First-principles data

compound, space group, case, method, remark, result, measured
Ta₃TiC₂P₂, No. 156, cell parameters taken from TiV₃C₂P₂, GGA-PBEsol, -, D(E) averaged from about 0.2 eV below to about 0.2 eV above EF 0.228 states/eV per atom, -
TiTa₂B₆, No. 191, -, GGA-PBEsol, -, D(E) averaged from about 0.2 eV below to about 0.2 eV above EF 0.244 states/eV per atom; shear modulus (VRH average) 245.2 GPa; aggregate Young's modulus Y (VRH) 579.3 GPa; elastic constant C11 654.4 GPa; elastic constant C12 120.1 GPa; elastic constant C13 170.5 GPa, -
Sn₈AuAg, No. 21, "(100) in-plane biaxial strain of +2%, no out-of-plane cell relaxation", HSE, doubtful, D(E) averaged from about 0.2 eV below to about 0.2 eV above EF 0.420 states/eV per atom; E_strain 7.405 meV atom⁻¹, -
MoGeSi, No. 15, -, r2SCAN+SOC, -, D(E) averaged from about 0.2 eV below to about 0.2 eV above EF 0.240 states/eV per atom, -
AgY, No. 63, -, BEEF-vdW, -, D(E) averaged from about 0.2 eV below to about 0.2 eV above EF 1.013 states/eV per atom; ⟨vF⟩ 2.678 10⁵ m/s; shear modulus (VRH average) 15.20 GPa; aggregate Young's modulus Y (VRH) 42.07 GPa; isotropic Poisson ratio (VRH) 0.384; longitudinal sound speed in the polycrystalline material 3.526 km/s, -
HfGe2, Cmcm, -1.5% biaxial strain in the (001) plane, GGA-PBEsol, -, D(E) averaged from about 0.2 eV below to about 0.2 eV above EF 0.261 states/eV per atom; E_strain 5.017 meV atom⁻¹; average in-plane stress (tensile positive) -3.231 GPa, -
A15 Fe, No. 223, -, AM05, -, D(E) averaged from about 0.2 eV below to about 0.2 eV above EF 1.161 states/eV per atom; spin polarisation in the vicinity of the Fermi level -20.27 %; largest on-site spin moment 2.419 μB, "Fe (γ (fcc)): ordered moment 0.7 μB (for Fe, precipitates in fcc copper, 1.5-4.6 K, neutron diffraction)"
ZnRuNbHf, No. 139, -, r²SCAN, -, D(E) averaged from about 0.2 eV below to about 0.2 eV above EF 0.674 states/eV per atom, -